| compound | space group | system | functional | remark | [E(slab + n O) − E(slab) − (n/2) E(O2)]/n without ZPE [eV] |
|---|---|---|---|---|---|
| tetragonal NbP | I41md | freestanding 0.67 nm thick membrane with (100) surface orientation, made, 4 atomic planes, ordered array of 2.6 O adatoms per nm² on the upper surface | PBEsol on rescaled r2SCAN geometries | not checked against measurements | -5.19 |
| cubic RuAl | Pm-3m | freestanding 1.12 nm thick membrane with (111) surface orientation, made, 13-atomic-layer slab, Al termination on both surfaces, ordered O overlayer adsorbed on the upper one at a coverage of 6.5 atoms/nm² | PBEsol on rescaled r2SCAN geometries | not checked against measurements | -2.73 |